First-principles data

Formula, Space group, System, Method, Remark, Result
gas-phase dissociation RhH(chd) → RhH + chd, -, "chd: 1,3-cyclohexadiene", PBE0-D3(BJ)//ωB97X-D3(BJ), not checked against measurements, ΔE_diss(0 K) 2.06 eV
a regular Si-O bond near the interface of amorphous SiO2 on amorphous InGaZnO4 (model 2), -, "2.1 Å into the amorphous SiO2 from interface 1, total charge 0, reaction: Si-O + H2 → Si-H + H-O", r2SCAN + transition-state theory with a kT/h prefactor, one path at one site in one model; may include a change elsewhere in the stack; not checked against measurements, "log10 k_r (s⁻¹, ZPE-corrected, T = 125 °C) 2.1; log10 k_r (s⁻¹, ZPE-corrected, T = 400 °C) 6.8"
bare ruthenium(0001), -, "reaction HfCp(NMe2)3 → Hf(C5H5)(NMe2)2* + NMe2* (HfCp(NMe2)3 = (cyclopentadienyl)tris(dimethylamido)hafnium) at a full inhibitor layer of 1-hexyne (bound by BuCCH → C6H9* + ½ H2; 6.3 per nm²), surface cell area 1.57 nm², p = 10 Pa", transition-state theory on optB88-vdW//r2SCAN+rVV10, "not checked against measurements; a surface atom is drawn up, over an unknown barrier; from a constrained structure, not a true saddle; the final products' energy is unknown; with estimated vibrations", "base-10 logarithm of the per-site net rate in s⁻¹ at 150 °C, assuming no competing reactions -108.1; base-10 logarithm of the per-site net rate in s⁻¹ at 250 °C, assuming no competing reactions -88.8; base-10 logarithm of the per-site net rate in s⁻¹ at 350 °C, assuming no competing reactions -75.6"
monoclinic HfO2, P21/c, "W on Hf's site next to interstitial O, charge 0", r2SCAN, -, net Bader charge of one oxygen atom located 1.0 Å from the centre of the defect -1.16 e; net Bader charge of one oxygen atom located 1.8 Å from the centre of the defect -1.13 e; net Bader charge of one oxygen atom located 1.9 Å from the centre of the defect -1.19 e; net Bader charge of one oxygen atom located 2.1 Å from the centre of the defect -1.29 e; net Bader charge of one oxygen atom located 2.4 Å from the centre of the defect -1.30 e; net Bader charge of one oxygen atom located 2.5 Å from the centre of the defect -1.18 e
an O vacancy with added 2 H near the interface of amorphous Al2O3 on amorphous InGaZnO4, -, 2.0 Å into the amorphous Al2O3 from interface 1, HSE06, one site in one model; the passivant doesn't stay bonded at the defect; its depth differs with its charge, "net spin moment, q = +4 0.00 Bohr magnetons"
amorphous form of InGaZnO4, -, "Zn atom (bonded to 4 O; 3.48 Å from the defect) at an O vacancy holding one H (charge +1; as H on metal; the missing O was bonded to 3 In; nearest metals In at 2.0 Å, In at 2.1 Å, In at 2.3 Å, Zn at 3.1 Å and In at 3.1 Å)", LAK on r2SCAN geometries, such values missed their lab check; a learned potential made the glass, C_Q(⁶⁷Zn) 23.4 MHz
LaF3 (0001), -, "ligand transfer F* + Si(CH3)4 → CH3* + SiF(CH3)3, which hands CH3 to a top La atom (originally bonded to 9 F), 1.33 nm² slab cell", ωB97M-V//r2SCAN+rVV10, r2SCAN+rVV10 missed its lab check on barriers; other bonds change too, reverse activation barrier relative to the adsorbed products 0.28 eV
otherwise hydrogen-covered silicon (110) face, -, "loss peak (mostly the Si-H stretch of SiH bonded to three Si; the higher in wavenumber of 2 such) in the infrared difference spectrum (after less before, reacting groups only, field normal to the surface, 20 cm-1 line width) of the step SiHCl3(g) → SiHCl2* + Cl* (at two bonded surface atoms (bare Si and bare Si)), 1.3 nm² per periodic cell", r2SCAN+rVV10, "not checked against measurements; this method's intensities are noisy on Si and Ge, and weak ones by twofold or more; the product may have lower forms", "equivalent single-line IR intensity of the bleach (peak-height basis, per cell) 16 km/mol"
clean AlN(000-1)-(2×2) with Al adatoms, -, "reaction In(CH3)3(g) → In(CH3)2* + CH3* (dissociative adsorption; In(CH3)2 goes to the N rest atom and CH3 to the Al adatom) at an adatom and the nearest rest atom (bare Al and bare N), in-plane supercell area 1.00 nm²", r2SCAN+rVV10, this method missed its lab check on barriers; a lower path may exist; no saddle was found, activation energy relative to the initial point of the path 0.00 eV
the reaction cyclo[C(CHC)CCHCHCH]* + O* → cyclo[C(CHC)CCCHCH]* + OH* on Rh(211), -, -, rev-vdW-DF2, this method missed its lab check, E_a relative to separately adsorbed reactants 1.52 eV
"p(2×1)-O/Mo(110) (0.5 ML, threefold hollow)", -, "C atom (bonded to 2 H and 2 C; one of 2 alike) of intact adsorbed BuNH2, coverage = 0.89/nm2", RPBE ΔSCF on r2SCAN+rVV10 geometries, "its lab check passed, but had no case like this; the hole is probably overscreened in this small cell", "C 1s core-level binding energy (CLBE, Fermi-level reference, aligned to one measured peak) 285.22 eV"
dissociation of adsorbed HCO into CO* and H* on Al-terminated Al3Ti(110), -, -, rev-vdW-DF2, this method missed its lab check, "intrinsic activation energy of the surface step, from the adsorbed reactant 0.55 eV"